PBEsol run on Ti₃NbO₈ (C2/m) finished: average distance between Ti and its 6 nearest neighbours = 1.974 Å
PBEsol run on Fe2PtPd (Pmmm), (110) surface, 4.3 Å film finished: magnetic moment per atom = 1.71 μB/atom